Task: estimate the DFT (r2SCAN) result for Nb4WSi3 in #140.
Answer: number of electrons in occupied 4d states per Nb atom 4.4, barycentre of the filled part of the Nb 4d band referenced to the Fermi energy -2.57 eV, number of electrons in occupied 5d states per W atom 5.0, barycentre of the filled part of the W 5d band referenced to the Fermi energy -3.06 eV, number of electrons in occupied 3p states per Si atom 2.8 and barycentre of the filled part of the Si 3p band referenced to the Fermi energy -3.87 eV

Task: estimate the r²SCAN+U result for Pu3O5N in #15.
Answer: number of electrons in occupied 6d states per Pu atom 1.4, barycentre of the filled part of the Pu 6d band referenced to the Fermi energy -4.16 eV, number of electrons in occupied 5f states per Pu atom 4.8, barycentre of the filled part of the Pu 5f band referenced to the Fermi energy -1.95 eV, number of electrons in occupied 2p states per N atom 3.6 and barycentre of the filled part of the N 2p band referenced to the Fermi energy -2.38 eV

Task: estimate the DFT (r2SCAN) result for Pd8Sn2Sb in Immm.
Answer: number of electrons in occupied 4d states per Pd atom 9.4, barycentre of the filled part of the Pd 4d band referenced to the Fermi energy -3.02 eV, number of electrons in occupied 5s states per Sn atom 1.3, barycentre of the filled part of the Sn 5s band referenced to the Fermi energy -8.25 eV, number of electrons in occupied 5p states per Sn atom 2.6 and barycentre of the filled part of the Sn 5p band referenced to the Fermi energy -3.93 eV

Q: What does r²SCAN+U+rVV10 give for CdMnIn2Cl6 in R-3?
A: The number of electrons in occupied 4d states per Cd atom is 10, the occupied Cd 4d band centre relative to the VBM is -7.66 eV, the number of electrons in occupied 3d states per Mn atom is 5.2, the occupied Mn 3d band centre relative to the VBM is -3.06 eV, the number of electrons in occupied 5s states per In atom is 2.0 and the occupied In 5s band centre relative to the VBM is -1.70 eV.

Task: estimate the DFT (r2SCAN) result for YPd4Cu3 in P4/mmm.
Answer: number of electrons in occupied 4d states per Y atom 2.1, barycentre of the filled part of the Y 4d band referenced to the Fermi energy -2.92 eV, number of electrons in occupied 4d states per Pd atom 9.4, barycentre of the filled part of the Pd 4d band referenced to the Fermi energy -2.81 eV, number of electrons in occupied 3d states per Cu atom 9.8 and barycentre of the filled part of the Cu 3d band referenced to the Fermi energy -2.24 eV

Task: estimate the DFT (r2SCAN) result for YCuGe in P63/mmc.
Answer: number of electrons in occupied 4p states per Ge atom 3.5 and barycentre of the filled part of the Ge 4p band referenced to the Fermi energy -2.78 eV

Task: estimate the DFT (r2SCAN) result for Pt5Ag2ZnB2 in #127.
Answer: number of electrons in occupied 5d states per Pt atom 9.0, barycentre of the filled part of the Pt 5d band referenced to the Fermi energy -3.74 eV, number of electrons in occupied 4d states per Ag atom 9.8, barycentre of the filled part of the Ag 4d band referenced to the Fermi energy -4.46 eV, number of electrons in occupied 3d states per Zn atom 10 and barycentre of the filled part of the Zn 3d band referenced to the Fermi energy -7.43 eV

Task: estimate the DFT (r2SCAN) result for NbNiRhPt in #119.
Answer: number of electrons in occupied 5d states per Pt atom 8.8 and barycentre of the filled part of the Pt 5d band referenced to the Fermi energy -4.08 eV

Q: What does DFT (r2SCAN) give for Ti4InAsN2 in #187?
A: The number of electrons in occupied 3d states per Ti atom is 2.7, the barycentre of the filled part of the Ti 3d band referenced to the Fermi energy is -2.74 eV, the number of electrons in occupied 5s states per In atom is 1.2, the barycentre of the filled part of the In 5s band referenced to the Fermi energy is -5.95 eV, the number of electrons in occupied 5p states per In atom is 2.3 and the barycentre of the filled part of the In 5p band referenced to the Fermi energy is -3.20 eV.

Q: What does r²SCAN+U give for Fe3TiV2(PO4)6 in #1?
A: The number of electrons in occupied 3d states per Fe atom is 5.6, the occupied Fe 3d band centre relative to the VBM is -7.53 eV, the number of electrons in occupied 3d states per Ti atom is 1.9, the occupied Ti 3d band centre relative to the VBM is -6.03 eV, the number of electrons in occupied 3d states per V atom is 3.2 and the occupied V 3d band centre relative to the VBM is -2.03 eV.

Q: What does DFT (r2SCAN) give for BaZnTe2O7 in #40?
A: The number of electrons in occupied 5p states per Ba atom is 5.9, the occupied Ba 5p band centre relative to the VBM is -10.51 eV, the number of electrons in occupied 3d states per Zn atom is 9.9, the occupied Zn 3d band centre relative to the VBM is -4.29 eV, the number of electrons in occupied 5s states per Te atom is 1.0 and the occupied Te 5s band centre relative to the VBM is -9.11 eV.

Task: estimate the DFT (r2SCAN) result for La2Pd4InAl in #164.
Answer: number of electrons in occupied 5s states per In atom 1.2, barycentre of the filled part of the In 5s band referenced to the Fermi energy -6.14 eV, number of electrons in occupied 5p states per In atom 2.0, barycentre of the filled part of the In 5p band referenced to the Fermi energy -2.73 eV, number of electrons in occupied 3p states per Al atom 2.0 and barycentre of the filled part of the Al 3p band referenced to the Fermi energy -2.66 eV

Task: estimate the DFT (r2SCAN) result for CaZrFe2Si2C in #8.
Answer: number of electrons in occupied 2p states per C atom 3.4 and barycentre of the filled part of the C 2p band referenced to the Fermi energy -3.87 eV

Task: estimate the DFT (r2SCAN) result for Sc3NiRu2In3 in P-62m.
Answer: number of electrons in occupied 3d states per Sc atom 1.8, barycentre of the filled part of the Sc 3d band referenced to the Fermi energy -1.81 eV, number of electrons in occupied 3d states per Ni atom 8.9, barycentre of the filled part of the Ni 3d band referenced to the Fermi energy -1.73 eV, number of electrons in occupied 4d states per Ru atom 7.6 and barycentre of the filled part of the Ru 4d band referenced to the Fermi energy -1.74 eV

Q: What does r²SCAN+rVV10 give for C14H17BrCl2N2S in #2?
A: The number of electrons in occupied 2p states per C atom is 2.8, the occupied C 2p band centre relative to the VBM is -4.89 eV, the number of electrons in occupied 1s states per H atom is 0.6, the occupied H 1s band centre relative to the VBM is -5.27 eV, the number of electrons in occupied 2p states per N atom is 3.7 and the occupied N 2p band centre relative to the VBM is -6.40 eV.

Task: estimate the DFT (r2SCAN) result for Zr5Co in #8.
Answer: number of electrons in occupied 4d states per Zr atom 3.1, barycentre of the filled part of the Zr 4d band referenced to the Fermi energy -1.52 eV, number of electrons in occupied 3d states per Co atom 7.8 and barycentre of the filled part of the Co 3d band referenced to the Fermi energy -2.10 eV